Simulation summary

- substrate-free ZrO2 film 7 cation layers thick, cut parallel to the (210) plane of the antipolar Pbca crystal, orientation given in the axes of a 10.1 × 5.3 × 5.1 Å cell, both faces clean: r2SCAN+rVV10 (remark: not checked against measurements) bond length averaged over cation layer 1 counting inward from the surface with the higher vacuum level E_vac 2.051 angstrom, bond length averaged over cation layer 2 counting inward from the surface with the higher vacuum level E_vac 2.152 angstrom, bond length averaged over cation layer 3 counting inward from the surface with the higher vacuum level E_vac 2.151 angstrom, bond length averaged over cation layer 4 counting inward from the surface with the higher vacuum level E_vac 2.150 angstrom, bond length averaged over cation layer 5 counting inward from the surface with the higher vacuum level E_vac 2.147 angstrom, bond length averaged over cation layer 6 counting inward from the surface with the higher vacuum level E_vac 2.146 angstrom
- a free-standing (010) film of 6 cation layers cut from polar orthorhombic (Pca21) HfO2, polar axis c, with 4 H2O taken up on each face per 26 Å² cell: r2SCAN+rVV10 (remark: not checked against measurements) average bond length d_avg in cation layer 1 from the surface (mean of both sides of the slab) 2.122 angstrom, average bond length d_avg in cation layer 2 from the surface (mean of both sides of the slab) 2.132 angstrom, average bond length d_avg in cation layer 3 from the surface (mean of both sides of the slab) 2.133 angstrom